First-principles data

crystal & space group & case & theory & remark & result \\
\hline
HfNi & Pm$\bar{3}$m, cubic & constrained to the NiTi lattice & LDA & - & computed band gap 0.00 eV \\
Al$_{3}$AgCd$_{4}$ & P4/mmm, tetragonal & - & vdW-DF3-opt1 & - & DOS within ~0.2 eV of E$_{F}$ 0.371 states/eV per atom \\
Ni$_{4}$PtCoMn$_{4}$ & P4/m, tetragonal & - & optB86b-vdW & not the ground state & computed band gap 0.00 eV \\
AuIr$_{2}$LiO$_{6}$ & R3, rhombohedral & - & MACE-MPA-0 (machine-learned potential) & - & bulk modulus K 169 GPa \\
AlOsRuZr & F$\bar{4}$3m, cubic & - & HSE06 & - & volume 15.3 Å3/atom \\
Ag2HgSnS3Se & Pm & - & SevenNet-0 (machine-learned potential) & - & volume 26.9 Å3/atom \\
V4Cr & R-3m & -3% uniaxial strain along [0001] & SCAN & - & DOS within ~0.2 eV of E$_{F}$ 1.452 states/eV per atom \\
CaAuF5 & P-1 & - & MVS & doubtful & electron effective mass 4.10 mₑ \\
ScPt2Hg & P4/mmm & - & LAK & - & spectral reflectance at 589 nm 54.03 %; refractive index at 589 nm 3.601; extinction coefficient k at 589 nm 3.188; refractive index at 193 nm 1.069; extinction coefficient k at 193 nm 1.774 \\
GaBN$_{2}$ & P3m1, trigonal & -2% isotropic strain within the (0001) plane & DSH & - & computed min. direct gap 5.049 eV \\
Sn$_{2}$Mn$_{2}$Sm & I4/mmm, tetragonal & - & SevenNet-0 (machine-learned potential) & not the ground state & volume 22.0 Å3/atom \\
YZr2Rh4Zn & R-3m & - & PBEsol & - & volume 16.7 Å3/atom \\